With r2SCAN, we obtain for an O atom (bonded to 2 In and 1 Zn; to 2 In, 1 Ga and 1 Zn without the defect; 2.95 Å from the defect) at an O vacancy holding one H (charge -1; as H on metal; the missing O was bonded to 2 In, 1 Ga and 1 Zn; nearest metals In at 1.3 Å, In at 2.1 Å, Ga at 2.3 Å, Zn at 2.7 Å and Ga at 3.4 Å) in a-InGaZnO4 obtained at a quenching rate of 3 K ps⁻¹ (remark: such values missed their lab check; a learned potential made the glass; metals trap two of the electrons, and in HSE06 such forms are almost never as stable as charge +1) a ¹⁷O C_Q of -2.90 MHz and an EFG asymmetry parameter η of 0.67.